First-principles data

crystal & space group & case & functional & result \\
\hline
LiCdPTe4 & I-4 & -0.8% [110] uniaxial strain & DFT (LDA) & energy relative to the unstrained cell 0.091 meV/atom; uniaxial stress, positive in tension -0.110 GPa \\
B3 BeSe & - & under biaxial strain of +1% in the (001) plane & PET-OMat-S (machine-learned potential) & energy relative to the unstrained cell 1.375 meV/atom; mean in-plane stress, positive in tension 1.296 GPa \\
rutile-type SiO2 & - & -2% [100] uniaxial strain & mBEEF & energy relative to the unstrained cell 3.687 meV/atom; uniaxial stress, positive in tension -7.152 GPa \\
ZnSiAs2 & R3m & +2% biaxial strain in the (11-20) plane & PET-MAD-S 1.6 (machine-learned potential) & energy relative to the unstrained cell 6.955 meV/atom; mean in-plane stress, positive in tension 2.460 GPa \\